Within r²SCAN, the (10$\bar{1}$1) facet of rhombohedral Ti$_{2}$CN in R$\bar{3}$m, no. 166 (outermost layer half a plane of Ti, subsurface C) is found to have a work function Φ of 2.67 eV.